First-principles data

Formula	System	Method	Remark	Result
Pca2₁ ZrO2	(111) film at -3% biaxial strain, lowest unconstrained path found for polarization reversal in 32 formula units	r²SCAN	not checked against measurements; the path passes a structure below both polar states	ferroelectric switching barrier 17.7 meV per formula unit
gallium(III) antimonide-I	P(Sb), neutral, 1e20 defects/cm³	HSE06 (partly with r2SCAN force constants) + T-matrix and Boltzmann transport	the same calculation in r2SCAN missed its lab check	average phonon-defect relaxation rate 1/τ at 0.5 THz, force-constant change only 0.0050 ns⁻¹; average phonon-defect relaxation rate 1/τ at 1 THz, force-constant change only 0.14 ns⁻¹; average phonon-defect relaxation rate 1/τ at 1.5 THz, force-constant change only 3.2 ns⁻¹; average phonon-defect relaxation rate 1/τ at 2 THz, force-constant change only 24 ns⁻¹; average phonon-defect relaxation rate 1/τ at 3 THz, force-constant change only 14 ns⁻¹
Ge(100)(2×1) with two H atoms per dimer (one on each Ge)	etch step (*Ge)GeF3 + HF(g) + H2O(g) → *GeH + GeF4(g) + H2O(g) (HF breaking the last Ge-Ge back bond, with H2O as the proton's relay; once the site has reacted with 2 HF), 1.28 nm² cell	transition-state theory on HSE06-D3(BJ)//r2SCAN+rVV10	r2SCAN+rVV10 missed its lab check on barriers	log10 of the forward rate constant (s⁻¹) at 25 °C, starting from the adsorbed reactant -28.2; log10 of the forward rate constant (s⁻¹) at 250 °C, starting from the adsorbed reactant -11.6; log10 of the forward rate constant (s⁻¹) at 600 °C, starting from the adsorbed reactant -2.7
α-cristobalite SiO2(101) with 4.9 single silanols per nm²	reaction Ta-O-H* + HfCl4 → Ta-O-HfCl3* + HCl (next cycle's ligand exchange; following O-H* + TaCl5 → O-TaCl4* + HCl and then O-TaCl4* + H2O → O-TaCl3(OH)* + HCl and then O-TaCl3(OH)* + H2O → O-TaCl2(OH)2* + HCl and then O-TaCl2(OH)2* + H2O → O-TaCl(OH)3* + HCl and then O-TaCl(OH)3* + H2O → O-Ta(OH)4* + HCl; the grafted Ta is bonded to one O and one OH of the surface), 1.63 nm² cell	transition-state theory on ωB97M-V//r2SCAN+rVV10	r2SCAN+rVV10 missed its lab check on barriers; a higher saddle may lie on the way; the products lie above the transition state	base-10 logarithm of the rate constant (s⁻¹) at 100 °C, with the adsorbed state as the initial state -1.9; base-10 logarithm of the rate constant (s⁻¹) at 200 °C, with the adsorbed state as the initial state 1.2; base-10 logarithm of the rate constant (s⁻¹) at 300 °C, with the adsorbed state as the initial state 3.2; base-10 logarithm of the rate constant (s⁻¹) at 400 °C, with the adsorbed state as the initial state 4.6